With r2SCAN, we obtain for a neutral V_In center in calcite-type InBO3 (R-3c, No. 167) (40 atoms per supercell) an avg. 1NN radial relaxation around the defect (+ outward, − inward) of 0.114 Å and a max. displacement of host atoms of 0.125 Å.
Calculations on a neutral Ge vacancy (site 7 of 7) in SnSi6Ge7 (Cm) (42-atom cell) with PBE yield an avg. 1NN radial relaxation around the defect (+ outward, − inward) of -0.620 Å and a max. displacement of host atoms of 2.058 Å.
Calculations on a neutral Al-on-In antisite in InAl2PAs2 (Cm) (30-atom cell) with PBE yield an avg. 1NN radial relaxation around the defect (+ outward, − inward) of -0.148 Å and a max. displacement of host atoms of 0.151 Å.
With PBE+D3(BJ), we obtain for a neutral V_Mo center in ordered W0.5Mo0.5S2 (R3m, No. 160) (24 atoms per supercell) an avg. 1NN radial relaxation around the defect (+ outward, − inward) of -0.018 Å and a max. displacement of host atoms of 0.039 Å.